{"compound": "Cu₂ZnSi", "space_group": "#225", "method": "DFT-r2SCAN", "net spin moment [μB/atom]": 0.00}
{"compound": "Pt₈Si₂B", "space_group": "#12", "method": "DFT-r2SCAN", "net spin moment [μB/atom]": 0.00}
{"compound": "Sc₆GeTe₅", "space_group": "#12", "method": "r²SCAN+rVV10", "net spin moment [μB/atom]": 0.00}
{"compound": "Li₄CaP₂", "space_group": "#166", "method": "DFT-r2SCAN", "net spin moment [μB/atom]": 0.00}